DFT results

- GaAlAs₂ (P-4m2) with a substitutional Se concentration of 3.4×10²⁰/cm³ (1.56% of As lattice sites), chemically ordered alloy, periodic neutral impurities, r2SCAN lattice of the undoped host, spin-orbit coupling neglected: LAK on r2SCAN geometries (remark: not checked against measurements) shift of the valence band maximum on doping, referenced to the host atomic cores -0.030 eV, Bloch spectral weight of the VB edge 98 %, Se contribution to the valence band maximum 0.5 %, ΔEC on doping (host-core aligned) -0.046 eV, spectral weight retained by the conduction band edge 97 %, Se character of the CBM 1.8 %
- ferroelectric LiNbO₃ (R3c, no. 161), Na-for-Nb substitution: DD-RSH-CAM (remark: the carriers may be the host's own; a charge may not be stable) highest stable charge state 4 e
- AbbA BccB In₂SSe homobilayer of GaSe-type layers, sequence S-In-In-Se / Se-In-In-S from the bottom up, stacking listed bottom to top, anions in uppercase: r2SCAN+rVV10 (remark: not checked against measurements) valence-band maximum (VBM) energy referenced to the upper vacuum level, at a fraction 0.19 of the path from Γ to K -6.241 eV, fraction of the VBM state localized on layer 1 from the bottom 50 %, fraction of the VBM state localized on layer 2 from the bottom 50 %, CBM at Γ vs. vacuum (top surface) -4.592 eV, share of the CBM partial charge density in layer 1 from the bottom 49 %, share of the CBM partial charge density in layer 2 from the bottom 51 %
- NbN (100) surface, bare before adsorption, with 1.3 × 10¹⁴ H atoms/cm² adsorbed, 0.78 nm² slab cell: r2SCAN+rVV10 mean QTAIM (Bader) atomic charge in the starting surface, surface Nb subsequently bonded to 1 added H 1.81 e, mean atoms-in-molecules (AIM) Bader charge after the modification for surface Nb having 1 added H in its coordination shell 1.92 e, avg. Nb-N back bond length, surface before modification, intact bonds, surface Nb with 1 added H 2.190 angstrom, mean interatomic distance along intact Nb–N back bonds in the modified surface, for surface Nb binding 1 added H 2.235 angstrom
- H₃O⁺-assisted cleavage of the Si–N bond of Si(OH)₃-NHSi(OH)₃ (a Si3N4 model cluster) by H₃PO₄ in water, with 3 extra water molecules treated explicitly, 1 mol L⁻¹ preassembled etchant, via an associative pathway: ωB97M-V/SMD//B3LYP-D4 (remark: this method missed its lab check; ωB97M-V's Si-N barriers are far below those from measured etch rates) gas-phase electronic contribution to ΔG‡ at 25 °C -81.1 kJ/mol, continuum solvation contribution to the Gibbs energy of activation at 25 °C 39.4 kJ/mol, contribution of the zero-point energy change to the free energy of activation at 25 °C 26.6 kJ/mol, thermal enthalpy component of the free energy barrier at 25 °C -7.8 kJ/mol, entropy term (-TΔS) of the free energy barrier at 25 °C 74.8 kJ/mol
- protonolysis channel of the gas-phase RuF₅ + (CH₃)₂NNH₂ reaction leading to Ru(CH₃N(CH₃)NH)F₄ + HF: PBE0-D3(BJ)//ωB97X-D3(BJ) (remark: the same calculation in ωB97M-V missed its lab check on transition metals' reaction enthalpies; spin-contaminated; a ground state's spin is unsure) 298 K reaction enthalpy -194.8 kJ/mol
- InAlP2 (P-4m2) with Si on 3.12% of the Al sites (3.4×10²⁰ cm⁻³), ordered alloy, periodic array of neutral dopants, at the undoped r2SCAN lattice, no spin-orbit coupling: LAK on r2SCAN geometries (remark: not checked against measurements) energy of the conduction-band valley on the Γ→Z line at 0.21 of its length relative to the CB minimum, undoped host 0.137 eV, Δ(E_valley − E_CBM) on doping for the conduction valley at fraction 0.21 from Γ toward Z -0.052 eV, energy of the R-point conduction-band valley above the conduction-band minimum (undoped host) 0.323 eV, doping-induced change in the energy of the R-point electron valley above the conduction band edge -0.007 eV
- wurtzite GaN (P63mc), Be on Ga's site next to a vacancy of N, charge +1, spin 1/2, about C3v symmetry, nucleus: N with 4 Ga at 1.91 to 1.97 Å, 1.91 Å from the atom with the most spin, mean of 3 alike: r2SCAN on HSE06 geometries (remark: this charge is never the stable one) quadrupolar coupling constant CQ for nitrogen-14 0.61 MHz, integrated spin magnetization in the atom's Voronoi volume 0.040 electrons
- protonolysis channel of the gas-phase RhF₆ + (CH₃)₃CNH₂ reaction leading to Rh((CH₃)₃CNH)F₅ + HF: ωB97X-D3(BJ) H–F internuclear separation for the new bond in the second-listed product 0.93 angstrom, Mayer bond order (MBO) of the newly formed H–F bond in the second product 0.97
- post-reaction adduct of the vapor-phase silylation Sc(N(CH₃)₂)3 + Si₂H₆ → Sc(N(CH₃)₂)2(SiH₃) + SiH₃N(CH₃)₂, spin multiplicity 1: PW6B95-D3(BJ)//ωB97X-D3(BJ) (remark: not checked against measurements) H − H(separated reactants) at 298 K -79.7 kJ/mol
- AuAl2 (Fm-3m), free-standing 1.49 nm thick (110) film, 7 atomic layers, 300 K, current along [1-10]: RPBE on rescaled r2SCAN geometries (remark: not checked against measurements) G_ball/W (ΔEF = -0.2 eV) 12.8 G₀/nm, G_ball/W (ΔEF = -0.1 eV) 12.9 G₀/nm, G_ball/W (ΔEF = +0.1 eV) 13.0 G₀/nm, G_ball/W (ΔEF = +0.2 eV) 12.0 G₀/nm
- Si, Bi at a substitutional site, charge state +1: PBEsol (partly with r2SCAN force constants) + T-matrix (remark: not checked against measurements; from a small supercell, whose images affect the defect strongly) minimum resonant phonon-scattering frequency, sharp or broad, from the phase shifts δ(ω) 1.8 THz
- Ti_W in free-standing monolayer Janus 2H-WSSe: HSE (remark: depends on the cell's size; such values missed their lab check) (+/0) thermodynamic transition level above the valence band edge -0.05 eV, (+/0) thermodynamic transition level below the conduction band edge 2.29 eV, defect level ε(+1/0) with respect to the vacuum level -5.87 eV
- gas-phase addition MoO2(acac)2 + BH3 → MoH(O)(BH2O)(acac)2, acac: acetylacetonate: ωB97X-D3(BJ) singlet TS entropy with respect to the isolated reactants (step 1 of 2, 298 K, 1 bar) -147.1 J/(mol K), ZPE(TS) − ΣZPE(separated reactants) for step 1 of 2 on the singlet path 11.9 kJ/mol
- hexagonal OZn (P6₃mc, no. 186), WZ, isotropic in-plane tensile strain in (112̄0), out-of-plane σzz = 0: r²SCAN ΔV/V0 at 12% biaxial strain 15.0 %, ΔV/V0 at 13% biaxial strain 16.8 %, ΔV/V0 at 13.5% biaxial strain 17.6 %, ΔV/V0 at 14% biaxial strain 18.8 %, ΔV/V0 at 14.2% biaxial strain 19.5 %, ΔV/V0 at 14.5% biaxial strain 20.1 %
- GaP, Os-for-Ga substitution, spin-1/2 defect with charge 0 in a roughly C_3v configuration: DD-PBE0 on HSE06 geometries total gallium spin population 0.20 electrons, total osmium spin population 0.43 electrons, total phosphorus spin population 0.36 electrons